Task: estimate the DFT-r2SCAN result for an O atom (bonded to 3 In and 1 Zn at 2.10 to 2.19 Å) in amorphous phase of In-Ga-Zn-O with 3:1:2 cation stoichiometry (pristine, quenched model 3) (remark: such values missed their lab check; a learned potential made the glass).
Answer: ¹⁷O quadrupole coupling C_Q (eQV_zz/h) -1.21 MHz and EFG asymmetry parameter η 0.76

Q: What does HSE06 on r²SCAN geometries give for an O atom (bonded to 4 In; 3.97 Å from the defect) at interstitial H (charge +1; as a hydroxyl; nearest metals Ga at 2.4 Å, In at 2.7 Å, Ga at 2.8 Å, Zn at 2.9 Å and In at 3.5 Å) in low-density amorphous InGaZnO4 (5.53 g/cm³) (remark: such values missed their lab check; a learned potential made the glass)?
A: The ¹⁷O quadrupole coupling C_Q (eQV_zz/h) is 2.31 MHz.